the reaction HI* → H* + I* on Si-terminated tetragonal MoSi2(112) precovered with 14.5 O per nm², 1.24 nm² cell / optB88-vdW//rev-vdW-DF2 (remark: the same calculation in rev-vdW-DF2 missed its lab check on clean surfaces' barriers; the surface itself rearranges; the layer has a lower arrangement that the search missed; may include a further rebuilding of the surface; the products may have a lower form, or attract) / reverse barrier height, E<sub>b</sub>,rev, from products at infinite separation on the surface: 1.83 eV
an O vacancy near the interface of amorphous Al2O3 on amorphous InGa3Zn2O8, 0.3 Å into the amorphous InGa3Zn2O8 from interface 1, at a site bonded to 1 Al + 1 Ga + 1 Zn, Fermi level at the VBM of amorphous InGa3Zn2O8, against O2 molecules / r2SCAN (remark: one site in one model; not checked against measurements) / ΔE<sub>f</sub>, charge state 0: 3.45 eV
CH<sub>3</sub>CC* dissociation to CH<sub>2</sub>CC* + H* at the (110) surface of molybdenum / optB88-vdW//rev-vdW-DF2 (remark: the same calculation in rev-vdW-DF2 missed its lab check) / barrier height from the adsorbed reactant to the transition state: 0.78 eV
silicon, substitutional O atom, ground-state configuration in each charge state / DD-r2SCAN / charge-state transition level (+/0) referenced to the VBM: 0.03 eV / pressure derivative of the (+1/0) level position above the valence-band maximum: -59 meV/GPa / d[E<sub>C</sub> − ε(+1/0)]/dP: 42 meV/GPa [observed: Si (Fd-3m): defect level below the conduction band = 0.07 eV (single crystal, for O, oxygen donor, shallower level, DLTS)]
polar orthorhombic (Pca21) HfO<sub>2</sub> with Zr on 50% of the cation sites, relaxed lattice parameters and positions (zero stress), one Hf<sub>16</sub>Zr<sub>16</sub>O<sub>64</sub> SQS, no configurational averaging / r2SCAN+rVV10 / average clamped static dielectric constant: 22.9 / ε<sub>a</sub> at fixed strain (static, long axis): 20.0 / static dielectric constant along b at fixed strain: 24.8 / ε<sub>33</sub>^S (static, polar axis c): 23.8
gas-phase reaction Hf(MeCp)(OtBu)3 → Hf(MeCp)(OH)(OtBu)2 + Me2C=CH2 / r2SCAN-D4//PBE0-D3(BJ) (remark: not checked against measurements) / one-step enthalpy of the transition state relative to the reactants at 298 K: 226.8 kJ mol⁻¹
bare Ru(0001), reaction HfCl4 → HfCl3* + Cl* at a full inhibitor layer of benzotriazole (bound by benzotriazole → C6H5N3*; 1.9 per nm²), less one molecule per cell,, 1.57 nm² cell / r2SCAN+rVV10 / QTAIM charge of the reacting Ru atom at the transition state: 0.11 e / QTAIM charge of the reacting Hf atom at the transition state: 2.22 e / QTAIM charge of the reacting Cl atom at the transition state: -0.56 e
nickel impurity at the CSL Σ5 (210)[001] symmetric tilt boundary in fcc silver, one solute per 0.75 nm² of boundary area / r2SCAN (remark: not checked against measurements) / solute energy at the fracture surface, left in place after cleavage, relative to substitutional solution in bulk Ag (negative = segregates): 0.36 eV
gas-phase dissociative ionization e⁻ + YCl3(NCMe) → YCl3 + MeCN⁺ + 2 e⁻, NCMe: acetonitrile / r2SCAN-D4//ωB97X-D3(BJ) (remark: not checked against measurements) / thermochemical threshold at 0 K: 13.02 eV
amorphous 1:3:6 indium-gallium-zinc oxide, O atom (neighbours Ga at 1.80 Å (which has 4 O), Ga at 1.85 Å (4 O), Zn at 2.06 Å (4 O); 3.22 Å from the defect) at an O vacancy (charge +2; the missing O was bonded to 2 Ga and 1 Zn; nearest metals Ga at 1.8 Å, Zn at 2.0 Å, Ga at 2.7 Å, Zn at 3.0 Å and Zn at 3.5 Å) / r2SCAN with half a core hole (remark: such values missed their lab check; a learned potential made the glass; includes a lasting rearrangement of the glass) / O K-edge NEXAFS onset shift referenced to the same atom without the defect: -0.67 eV / O K-edge absorption centroid shift relative to the same atom without the defect: -0.14 eV
amorphous In-Ga-Zn oxide (In:Ga:Zn = 10:1:1), O atom (bonded to 3 In; 3.00 Å from the defect) at an O vacancy (charge 0; the missing O was bonded to 3 In; nearest metals In at 1.8 Å, In at 2.3 Å, In at 2.3 Å, In at 3.1 Å and In at 3.6 Å) / LAK on r2SCAN geometries (remark: such values missed their lab check; a learned potential made the glass; it may ionize in a larger cell) / ¹⁷O quadrupolar coupling constant C_Q: 4.05 MHz
Mo(NH)Br* → MoBr* + NH* on the Mo/N-terminated β-Mo<sub>2</sub>N(001) surface / rev-vdW-DF2 (remark: this method missed its lab check; the surface itself rearranges; a much lower path may exist) / barrier height from the adsorbed reactant to the transition state: 1.27 eV
alpha-beryllium oxide, Mo substitutional on Be / r2SCAN with HSE06 band edges (remark: less sure for a partly filled d or f shell; an unsure finite-size correction; a charge may not be stable; the host's gap may be too narrow) / charge-state transition level (2-/3-) referenced to the VBM: 8.58 eV / charge-state transition level (2-/3-) under the CBM: 0.98 eV
bare monoclinic HfO<sub>2</sub>(-111) slab, recoil ejection of O from the surface, T = 0 K, cell area A = 1.31 nm², outward recoil ⊥ surface, O bound to 3 substrate Hf atoms, height −0.46 Å relative to the topmost atom / r2SCAN molecular dynamics (remark: not checked against measurements) / outward E<sub>kin</sub> of O after escape (estimate for 10.77 eV recoil): 0.43 eV / outward E<sub>kin</sub> of O after escape (estimate for 13.89 eV recoil): 3.69 eV
a rearranged form of amorphous InGaZnO4 with OH, after replacing 1.7 OH per nm² by Br, 1.16 nm² cell / r2SCAN+rVV10 (remark: from a provisional projection; one patch of a glass that a learned potential made) / avg. ICOHP (Ga–O back bonds, intact), before modification, surface Ga binding 1 added Br: -6.12 eV / post-modification mean ICOHP of surviving back bonds to O at surface Ga bonded to 1 added Br: -6.09 eV
second transition state in the aqueous cleavage of the Si-Si bond of SiH2(OH)-SiH2OH (a cluster model of silicon) by water, 3 further explicit waters, in pure water, associative path; at this point: Si-Si breaks / ωB97M-V/SMD//B3LYP-D4 / Si–Si(leaving group) Wiberg bond index: 0.35 / charge of the central Si in Knizia's intrinsic atomic orbital scheme: 1.24 e / q<sub>IAO</sub>(leaving Si): 0.26 e
amorphous ZrO2, one Ne atom, at one cell's bottleneck, centred 1.49 Å from the nearest atom of the undisturbed glass, closest contact Ne to O 2.19 Å / transition-state theory on r2SCAN+rVV10 (remark: not checked against measurements; a learned potential made the glass; bonds of the glass change; uncertain by an order of magnitude or more; a real film may be far more permeable) / common logarithm of that cell's permeation coefficient in mol/(m s Pa) for a dilute gas at 25 °C: -67.0 / common logarithm of that cell's permeation coefficient in mol/(m s Pa) for a dilute gas at 200 °C: -47.3 / common logarithm of that cell's permeation coefficient in mol/(m s Pa) for a dilute gas at 400 °C: -37.4
β-silicon nitride [#176], Ir substitutional on Si, total magnetic moment 0 μB for q = +1 and 1 μB for q = 0 / HISS + one-dimensional multiphonon theory with HSE06 coupling (remark: depends on where the coupling is taken; such values missed their lab check badly, and real capture can be far faster) / direct multiphonon-emission cross section for valence-band hole capture at room temperature, q = 0: 8.6e-19 cm²
WO<sub>2</sub>I(ads) on W(110) / detailed balance with unit sticking on rev-vdW-DF2 (remark: this method missed its lab check on binding energies; some starts fell apart, so it may be short-lived) / log10 k<sub>des</sub> (s⁻¹) at 200 °C: -38.6 / log10 k<sub>des</sub> (s⁻¹) at 300 °C: -28.6 / log10 k<sub>des</sub> (s⁻¹) at 400 °C: -21.6
WC [P-6m2], free-standing 1.06 nm diameter [0001] nanowire, 24 atoms per repeat, as W12C12 / RPBE on rescaled r2SCAN geometries (remark: functionals differ widely on its moments) / maximum atomic magnetic moment: 0.09 Bohr magnetons / min. on-site moment μ<sub>min</sub> (negative if antiparallel to μ<sub>max</sub>): -0.09 Bohr magnetons / summed site magnetic moments Σm_i per 24-atom cell: 0.00 Bohr magnetons
N vacancy near the interface of Si<sub>3</sub>N<sub>4</sub> on polar GaN surfaces, depth 1.4 Å in GaN, interface 1 = Ga-polar (0001) GaN meeting Si<sub>3</sub>N<sub>4</sub>, 4 Ga nearest neighbours / HSE06 (remark: one site in one model) / total spin magnetization in charge state 0: 1 Bohr magnetons / shortest distance between Ga atoms on opposite sides of the vacancy, charge state 0: 2.85 angstrom / maximum Hirshfeld spin moment on a single atom (Ga), charge state 0: 0.21 Bohr magnetons
otherwise hydrogen-terminated Si(110) surface, reaction SiH2CH3* + H* → SiH2* + CH4(g) (elimination from an adsorbed fragment; the group's CH3 leaves with the other site's H) at two bonded surface atoms (Ge-SiH2CH3 and Ge-H), 1.25 nm² supercell / transition-state theory on RPBE//r2SCAN+rVV10 (remark: not checked against measurements) / log10 of the rate constant of crossing the barrier in s⁻¹ (from the start of the path, 400 °C): -4.3 / log10 of the rate constant of crossing the barrier in s⁻¹ (from the start of the path, 600 °C): -0.2 / log10 of the rate constant of crossing the barrier in s⁻¹ (from the start of the path, 800 °C): 2.3 / log10 of the rate constant of crossing the barrier in s⁻¹ (from the start of the path, 1000 °C): 4.1
interstitial H in amorphous Ga-Zn-O with an Ga/Zn atomic ratio of 2/1, site-averaged value / HISS (remark: a learned potential made the glass; not checked against measurements) / charge-state transition level (+/-) under the CBM: 0.15 eV / depth of the ε(+1/-1) transition level below the CBM, after any downhill hop at each charge: 0.12 eV / (+1/-1) transition level below the conduction band minimum (only hydride configurations counted for charge -1): 0.06 eV
CH<sub>3</sub>CH<sub>2</sub>CH* → CH<sub>3</sub>CH<sub>2</sub>C* + H* on N/Ti-terminated TiN(100) / r2SCAN+rVV10//rev-vdW-DF2 (remark: the same calculation in rev-vdW-DF2 missed its lab check) / barrier height from the adsorbed reactant to the transition state: 0.96 eV
Cu native-oxide surrogate, Cu<sub>2</sub>O(100) with 5.6 bridging OH per square nanometer, reaction O-H* + Mo(NMe2)4 → O-Mo(NMe2)3* + HNMe2 (Mo(NMe2)4 = tetrakis(dimethylamido)molybdenum), 1.43 nm² supercell / rev-vdW-DF2//r2SCAN+rVV10 (remark: not checked against measurements) / adsorbed-product state energy with respect to the isolated reactants: -1.40 eV / net reaction energy with reactants and products at infinite separation: -1.03 eV / energy of desorption of the volatile product: 0.36 eV
the gas-phase dissociative electron attachment e⁻ + GeClI3 → GeClI2 + I⁻ / CCSD(T)//ωB97X-D3(BJ) (remark: not checked against measurements) / thermochemical threshold at 0 K: -0.60 eV
conversion of surface-bound RhCl(PF₃)₂ and Al(CH₃)₂ into surface-bound Al(CH₃)₂Cl and Rh(PF₃)₂ on Rh(211) / RPBE//rev-vdW-DF2 (remark: this method puts whole depositions too far uphill; a bond is so stretched that an adsorbate may be little more than its pieces) / reaction energy for separately adsorbed reactants and products: -0.58 eV
trisilylamine adsorbed on bare CoSi2(111), ending in a Si-Co-Si trilayer, coverage 0.91 per nm², intact / r2SCAN+rVV10 (remark: not checked against measurements; at best metastable, as a reacted form is lower in r2SCAN+rVV10) / ΔE<sub>ads</sub> (negative means binding): -0.60 eV
one Cu atom adsorbed on bare β-Mo<sub>2</sub>N-type tetragonal W<sub>2</sub>N(001) / RPBE (remark: the same calculation in r2SCAN+rVV10 missed its lab check on barriers; the surface is metastable, as it has a lower form) / activation energy for adatom hopping along the easiest direction: 0.861 eV / adatom migration barrier for hopping in the second most favourable direction: 0.874 eV
gas-phase dissociation RhMeF2⁻ → RhF2⁻ + CH3 / ωB97M-V//ωB97X-D3(BJ) (remark: not checked against measurements) / dissociation energy D_0: 2.00 eV
gas-phase electron–SiFClBrI collision process yielding the SiFBrI⁺ fragment ion, a neutral Cl atom and 2 free electrons / CCSD(T)//ωB97X-D3(BJ) (remark: not checked against measurements) / thermochemical threshold at 0 K: 12.29 eV
α-Al2O3 [R-3c], N on O's site next to N on O's site, in its lowest form at each charge / r2SCAN (remark: the supercell may bias an open shell's anisotropy; not checked against measurements) / gradient of formation energy against tensile biaxial strain, (001) plane, charge +1, p-type limit (E<sub>F</sub> at VBM): -92 meV/% / dE_f/dε for uniaxial stress ∥ [100] (ε > 0 in tension, q = +1, E<sub>F</sub> = E<sub>VBM</sub>, min. over orientations): -48 meV/% / maximum strain derivative of the defect formation energy over orientations, uniaxial tension along [100], charge state +1, Fermi level at the VBM: -12 meV/%